Computed values

CaGeSe2 [Pmc21] was studied in r2SCAN shifted to the HSE06 gap, where its RI (long-wavelength limit) equals 3.38, its electronic contribution to the dielectric constant equals 11.4, its refractive index at a wavelength of 589 nm equals 3.73, its Δn (long-wavelength limit) equals 0.823, its optical anisotropy Δn (589 nm) equals 0.912 and its energy at which direct absorption first reaches 1 per micrometre equals 1.02 eV.

LaTeF [P-6m2] was studied in DFT-r2SCAN, where its electron density-of-states effective mass equals 0.32 m₀, its N_C (300 K) equals 4.5e+18 per cm³, its energy separation to the next conduction band equals 1.39 eV, its effective mass of holes equals 0.92 m₀, its hole density-of-states effective mass equals 1.4 m₀ and its valence band effective density of states N_v at 300 K equals 4.4e+19 per cm³.

Within r2SCAN+rVV10, AgTmP2Se6 [P-31c] (remark: 4f levels left out) is found to have a ∂E_g/∂p of -74.2 meV/GPa, a calculated volumetric deformation potential of the energy gap of 1.76 eV, a calculated V(∂E_g^dir/∂V) of 1.20 eV and a bulk modulus −V(∂P/∂V) of 23.8 GPa.

BaIn4Sn3 [P4/mmm] was studied in DFT-r2SCAN, where its reflectance at a wavelength of 450 nm equals 67 %, its reflectance at a wavelength of 550 nm equals 65 %, its reflectance at a wavelength of 633 nm equals 61 % and its reflectance at a wavelength of 650 nm equals 61 %.